B2GP-PLYP-D3(BJ)//ωB97X-D3(BJ) predicts that gas-phase negative ion formation via e⁻ + PdH2 → PdH⁻ + H (remark: not checked against measurements; a species has a lower, rearranged form) has a thermochemical reaction threshold ΔE(0 K) of -0.26 eV.
RPBE//rev-vdW-DF2 predicts that CH3NCH* → CH3NC* + H* on Co/Si-terminated CoSi(100) (remark: not checked against measurements) has a ΔE_rxn (species adsorbed separately) of 0.10 eV.
r2SCAN+rVV10 predicts that a Ga atom (bonded to 3 Cl, and to O of the surface) of intact adsorbed GaCl3 on a-SiO2 (4.1 OH/nm²) (at a coverage of 0.69/nm²) (remark: one small patch, and a learned potential made the glass; the surface is metastable, as it has a lower form) has a minimum Ga–Cl bond length of 2.12 angstrom, a largest bond length d(Ga–Cl) of 2.19 angstrom, an adsorbate–substrate bond distance d(Ga–O) of 1.99 angstrom and a perpendicular height above the outermost heavy atom of the adsorbate-free substrate of 1.8 angstrom.
DFT-PBEsol gives the C54 TiSi2(001) / 7 atomic planes of N-terminated rock-salt TiN(111) / hcp Ru(0001) junction (bottom to top, 3:7:9 surface-cell matching, strain up to 2.7%, close-packed rows rotated by 18° then 19° from one crystal to the next, a < b < c) (remark: the same calculation in r2SCAN missed its lab check; an idealized interface) a work of adhesion (between the lower TiSi2 and the TiN) of 3.32 J/m² and a work of adhesion between the TiN and the upper Ru of 3.25 J m⁻².
transition-state theory on rev-vdW-DF2//r2SCAN+rVV10 predicts that the reaction SiH2Cl2(g) → SiHCl2* + H* (dissociative adsorption) at the two atoms of one dimer (bare Ge and bare Ge) on bare Ge0.875Sn0.125(001)-2×1 surface, epitaxially strained to germanium (−1.9%) (2.56 nm² slab cell) (remark: r2SCAN+rVV10 missed its lab check on barriers; one random arrangement of the alloy) has a log10 r (r in s⁻¹ per free site), from the gas phase at 1 Torr and 300 °C of -1.4, a log10 r (r in s⁻¹ per free site), from the gas phase at 1 Torr and 400 °C of -1.0, a log10 r (r in s⁻¹ per free site), from the gas phase at 1 Torr and 500 °C of -0.7, a lg(k/s⁻¹), adsorbed state → TS, at 300 °C of 6.9, a lg(k/s⁻¹), adsorbed state → TS, at 400 °C of 7.6 and a lg(k/s⁻¹), adsorbed state → TS, at 500 °C of 8.2.
harmonic transition-state theory on rev-vdW-DF2 gives the reaction Ta((CH3)3CN)(N(CH3)2)* → Ta((CH3)3CN)* + N(CH3)2* on N-terminated ε-TaN(10-11) (remark: this method missed its lab check on barriers; only an estimate, as no saddle converged) a log10 k_fwd (s⁻¹) at 200 °C of 7.0, a log10 k_fwd (s⁻¹) at 300 °C of 8.0, a log10 k_fwd (s⁻¹) at 400 °C of 8.8 and a log10 of the backward rate constant in site⁻¹ s⁻¹ at 300 °C and unit coverages of 11.2.
r2SCAN+rVV10 gives B3-type AlN with Sc at 41.7% cation-site occupancy (zero stress, one Al28Sc20N48 special quasirandom structure (SQS)) (remark: the same calculation in HSE06 missed its lab check) a calculated electronic band gap (counting any defect levels) of 3.2 eV.
DFT-r2SCAN gives a Ga dangling bond (backed by three N) with added H near the interface of SiO2 on the polar faces of GaN (0.7 Å into the GaN from its (0001) gallium-face interface with SiO2 (interface 1)) (remark: one site in one model; a lower structure may be missing; not checked against measurements) a passivation reaction energy relative to H2 molecules, with the Fermi level at GaN midgap (negative if exothermic) of 0.08 eV.
PBE0-D3(BJ)/SMD//B3LYP-D4 predicts that the aqueous cleavage of the Nb-N bond of NbO(OH)2-NHNbO(OH)2 (a cluster model of the oxidised surface of a nitride of Nb) by HCl (3 further explicit waters, etchant at 1 mol/L, its parts already together, a path on which the metal first binds the new group) (remark: this method missed its lab check; rough, as its top isn't a saddle; the metal has fewer neighbors than in many solids, so may react far more easily than its film; the metal may hold too few waters; ωB97M-V's barriers on metals are below measured ones; forms with a further bridge, which can be much lower, were left out) has a Gibbs energy of activation at 25 °C taken as the largest increase from the reactants or any preceding minimum of 24.8 kJ/mol and a log10 of the Eyring rate constant per bond (s⁻¹) at 25 °C and 1 M preassociated etchant of 8.5.
rev-vdW-DF2 predicts that SiH3CH3 adsorbed on Si-terminated CoSi2(111) has an adsorption zero-point energy difference, adsorbed minus free state of 0.02 eV, a Bader charge on the adsorbate (net) of -0.03 e, an adsorbate-induced work function change, one adsorbate per 1.12 nm² of -0.05 eV and a wavenumber of the stiffest harmonic adsorbate mode of 3022 cm-1.
HSE06 on r2SCAN geometries gives a Ga atom (bonded to 4 O at 1.79 to 1.88 Å) in amorphous InGaZnO4 cooled from the melt at 3 K/ps (pristine structure from quench run 7) (remark: such values missed their lab check; a learned potential made the glass) a quadrupole interaction constant C_Q of the ⁷¹Ga nucleus of -18.5 MHz.
harmonic transition-state theory on RPBE//rev-vdW-DF2 predicts that the step in which adsorbed TaBr5 and adsorbed AlI3 react to give adsorbed AlBrI3 and adsorbed TaBr4 on Al-terminated Al3Ta(110) (remark: further bonds break past the saddle) has a log10 of the forward rate constant in s⁻¹ at 200 °C, per site at unit coverages of 0.3, a log10 of the forward rate constant in s⁻¹ at 300 °C, per site at unit coverages of 2.4 and a log10 of the forward rate constant in s⁻¹ at 400 °C, per site at unit coverages of 3.9.